[DFT-PBEsol] CaIrO3-type Al2O3 (Cmcm), at 3 GPa: me* = 0.36 m₀
[r2SCAN+D3(BJ)] TlGeS₃ (P3̄1m, no. 162): me* = 0.16 m₀
[DFT-PBEsol] Pb₆STe₅ (C2/m, no. 12) (remark: doubtful): me* = 0.12 m₀
[DFT-HSE06] Cs2AuBi (Cmcm): me* = 0.22 m₀
[sX-LDA] GaNF (C2/m): me* = 0.69 m₀
[DFT-HSE06] potassium bismuth niobium oxide KBi₂NbO₆ (R3, no. 146) (remark: doubtful): me* = 0.97 m₀
[EV93] PbCdMg₂SeTe₃ (Pm, no. 6): me* = 0.29 m₀
[r2SCAN+D3(BJ)] C26H10N4O4 (P-1) (remark: doubtful): me* = 1.12 m₀
[LAK] potassium actinium bismuth telluride K₂AcBiTe₄ (P2/m, no. 10) (remark: doubtful): me* = 0.25 m₀
[rVV10] CSe₂ (Pa3̄, no. 205), 1.5 GPa: me* = 1.45 m₀
[DFT-r2SCAN] ordered Ga₀.₅Al₀.₅P₀.₆₂₅As₀.₃₇₅ (P3m1, no. 156) (remark: doubtful): me* = 0.34 m₀
[DFT-HSE06] cadmium tantalum nitride Cd₂TaN₃ (C2/m, no. 12), +2.4% [100] uniaxial strain (remark: doubtful): me* = 0.33 m₀
[DFT-HSE06] strontium platinum fluoride SrPtF₆ (Fm3̄m, no. 225), +4.5% biaxial (001) strain at constant perpendicular cell length (remark: doubtful): me* = 1.63 m₀
[GLLB-SC] PbGeSi₄N₈ (Pm, no. 6): me* = 0.56 m₀
[DFT-PBEsol] palmierite-type V₂Sr₃O₈, biaxially strained by -1% in the (101̄0) plane (remark: doubtful): me* = 1.97 m₀
[rev-vdW-DF2] lead bromide PbBr₂ (R3̄m, no. 166): me* = 0.41 m₀
[rSCAN] cesium osmium fluoride CsOsF₆ (R3̄m, no. 166) (remark: doubtful): me* = 5.67 m₀
[DFT-PBEsol] Ga2Se3 (P61), +0.5% biaxial strain in the (10-10) plane: me* = 0.12 m₀
[DFT-PBEsol] Sr3NiO4 (R-3c): me* = 2.82 m₀
[DFT-PBEsol] barium lanthanum oxide Ba₂La₂O₅ (P4/mmm, no. 123): me* = 0.41 m₀
[DFT-r2SCAN] NaUO3 (Pm-3m): me* = 1.31 m₀
[DFT-r2SCAN] ilmenite-type AgSbO₃: me* = 0.25 m₀
[AM05] hexagonal LiO (P6₃/mmc, no. 194), +1.5% [11̄00] uniaxial strain: me* = 0.89 m₀
[v2-sregTM] As₂S₂Se (R3m, no. 160), fixed Sb₂S₂Se cell: me* = 0.19 m₀